Computed values

Crystal	Symmetry	Case	Theory	Remark	WF [eV]
Rh3GeBi2	Cmc21	(100) surface, 17.4 Å film	PBEsol	-	4.3
(1 1 0) AlCo2W surface	P4/mmm, No. 123	9.6 Å thick film	LDA	-	4.9
(1 0 1) SbZnZr4 surface	P4/mcc, No. 124	4.3 Å thick film	PBEsol	-	3.9
(11-20) O6OsRuSr surface	P312, No. 149	10.5 Å thick film	r2SCAN	doubtful	4.8
(1 1 0) CuPd3Zn surface	Cmcm, No. 63	7.9 Å thick film	GAM	-	4.5
HfSTe	-	Br dopant on a S site in a sheet, x_Br = 8.33%	LDA	-	4.9
Au2BaMgZn	-	thin (100)-oriented layer, ca. 9 Å thick, outermost gold exchanged for palladium	HSE06	-	3.2
(1 0 0) As4In5P surface	I4/mmm, No. 139	7.9 Å thick film	r²SCAN+SOC	-	4.9
MgTiZn2	Fm-3m	(110) surface, 8.9 Å film	PBEsol	-	4.4
(1 0 0) Rh8W surface	I4/mmm, No. 139	8.1 Å thick film	r²SCAN+D3(BJ)	-	4.4
(11-20) CaPPt surface	P-6m2, No. 187	16.1 Å thick film	r2SCAN	-	3.9
(11-20) Pd4Sc2YZn surface	R-3m, No. 166	11.4 Å thick film	PBEsol	-	3.6